optB88-vdW//rev-vdW-DF2 run on reaction (Cp)* → cyclo[CCHCHCHCH]* + H* on Ir(211) precovered with 5.5 O per nm², in-plane cell area 1.09 nm² (remark: not checked against measurements) finished: reaction energy for separately adsorbed reactants and products = 0.29 eV